Simulation summary

We ran HSE06@PBE on the (010) surface of CdHg2Zn2Te5 [Cm] (4.4 Å film) and found that its calculated Eg (direct) is 2.553 eV.
When a (0 1 0)-oriented surface of SrSO3 [P2_1/m, monoclinic] (13.1-Å-thick slab) is calculated with vdW-DF2, the electron affinity is 2.48 eV.
We ran PBEsol on Cd2Ag2AsPO8 [Amm2, orthorhombic] and found that its direction-averaged hole mass mh (harmonic mean) is 1.944 m0, its highest Γ-point phonon frequency of the simulation cell is 990.1 cm^-1 and its excess enthalpy over a mechanical mixture of Cmcm CdAgPO4 and Cmcm CdAgAsO4 is 4.955 meV/atom.
When a (10-10)-oriented surface of hcp Tc [P6_3/mmc, hexagonal] (9.4-Å-thick slab) is calculated with r2SCAN, the average DOS within approximately ±0.2 eV of the Fermi level is 1.024 states/eV per atom.